DFT results

## amorphous Ga-Zn mixed oxide with a molar Ga-to-Zn ratio of 1:2, Zn atom (neighbours O at 1.92, 1.97, 1.97 and 2.12 Å; nearest metal Ga at 2.79 Å), defect-free, quenched sample 6
DFT (r2SCAN) results
remark: not checked against measurements; a learned potential made the glass
initial-state chemical shift of the Zn 1s binding energy from its mean in the defect-free film: -0.03 eV

## amorphous indium gallium zinc oxide with an atomic ratio of In:Ga:Zn = 2:1:3, Zn atom (neighbours O at 1.88, 1.89 and 1.91 Å; nearest metal Ga at 3.20 Å; 2.55 Å from the defect) at an O vacancy (charge +2; the missing O was bonded to 1 Ga and 3 Zn; nearest metals Zn at 2.3 Å, Zn at 2.4 Å, Zn at 2.6 Å, Ga at 3.0 Å and Zn at 3.4 Å)
DFT (r2SCAN) results
remark: not checked against measurements; a learned potential made the glass; without the cell's charged background, about 0.2 eV higher per unit of positive charge; with the core hole its sign may differ
initial-state chemical shift of the Zn 1s binding energy from its mean in the defect-free film: 1.01 eV
ΔEB(Zn 1s, initial state) with respect to the same site in the defect-free cell: 1.09 eV

## amorphous Ga-Zn oxide (Ga:Zn = 2:1), Zn atom (bonded to 4 O; 3.93 Å from the defect) at an O vacancy holding one H (charge +1; as H on metal; the missing O was bonded to 2 Ga and 1 Zn; nearest metals Zn at 1.9 Å, Ga at 2.0 Å, Ga at 2.5 Å, Ga at 3.1 Å and Ga at 3.2 Å)
DFT (r2SCAN) results
remark: not checked against measurements; a learned potential made the glass; without the cell's charged background, about 0.2 eV higher per unit of positive charge; with the core hole its sign may differ
initial-state chemical shift of the Zn 1s binding energy from its mean in the defect-free film: 0.36 eV
ΔEB(Zn 1s, initial state) with respect to the same site in the defect-free cell: 0.22 eV

## amorphous In-Zn mixed oxide with a molar In-to-Zn ratio of 1:2, Zn atom (bonded to 4 O; to 5 O without the defect; 3.58 Å from the defect) at an O vacancy holding two H (charge 0; as two H on metals; the missing O was bonded to 2 In and 1 Zn; nearest metals Zn at 1.8 Å, In at 1.9 Å, In at 2.4 Å, In at 3.1 Å and Zn at 3.6 Å)
DFT (r2SCAN) results
remark: not checked against measurements; a learned potential made the glass; with the core hole its sign may differ
initial-state chemical shift of the Zn 1s binding energy from its mean in the defect-free film: 0.03 eV
ΔEB(Zn 1s, initial state) with respect to the same site in the defect-free cell: 0.14 eV